Computed values

harmonic transition-state theory on RPBE//rev-vdW-DF2 predicts that the dissociation of adsorbed RhCl(PF3)2 into adsorbed Rh(PF3)2 and Cl on CH3-precovered Rh(111) (6.4 CH3 per nm²) (in-plane cell area 1.57 nm²) (remark: the saddle has no imaginary mode on a rigid slab; any barrier to entering the layer is left out; may be too fast, as any rise to the separated fragments isn't counted) has a log10 of the reactive sticking coefficient at 300 °C, neglecting site blocking by the layer of -3.9.
harmonic transition-state theory on r2SCAN+rVV10//rev-vdW-DF2 predicts that the reaction Ru(C6H6)(chd)* → Ru(C6H6)* + chd* on Ru(0001) precovered with 7.5 CO per nm² (1.59 nm² cell, chd: 1,3-cyclohexadiene) (remark: the same calculation in rev-vdW-DF2 missed its lab check on clean surfaces' barriers; the barrier may be too high, as the path starts above the reactants' lowest state; the path may rise further; any barrier to entering the layer is left out; only an estimate, as no saddle converged; may be too fast, as any rise to the separated fragments isn't counted) has a log10 of the reactive sticking coefficient at 300 °C, neglecting site blocking by the layer of -4.0.
harmonic transition-state theory on r2SCAN+rVV10//rev-vdW-DF2 predicts that the reaction MoH2Cp2* → MoHCp2* + H* on Mo(110) precovered with 10.3 CO per nm² (in-plane cell area 1.75 nm²) (remark: the same calculation in rev-vdW-DF2 missed its lab check on clean surfaces' barriers; any barrier to entering the layer is left out; may be too fast, as any rise to the separated fragments isn't counted) has a log10 of the reactive sticking coefficient at 300 °C, neglecting site blocking by the layer of 0.0.
harmonic transition-state theory on RPBE//rev-vdW-DF2 predicts that the reaction Ir(cod)(Cp)* → Ir(cyclo[CCH2CH2CHCHCH2CH2CH])(Cp)* + H* on Ir(211) precovered with 7.7 CO per nm² (1.82 nm² cell, cod: 1,5-cyclooctadiene) (remark: any barrier to entering the layer is left out; may be too fast, as any rise to the separated fragments isn't counted) has a log10 of the reactive sticking coefficient at 300 °C, neglecting site blocking by the layer of -24.4.
harmonic transition-state theory on RPBE//rev-vdW-DF2 gives the splitting of Nb(CH3)3Cl2* into Nb(CH3)2Cl2* and CH3* on the silicon-terminated (10-12) face of NbSi2 already carrying 7.8 adsorbed chlorine atoms per square nanometer (in-plane cell area 1.53 nm²) (remark: the layer has a lower arrangement that the search missed; the surface itself rearranges; any barrier to entering the layer is left out; DFT didn't follow the whole path; may be too fast, as any rise to the separated fragments isn't counted) a log10 of the reactive sticking coefficient at 300 °C, neglecting site blocking by the layer of -19.8.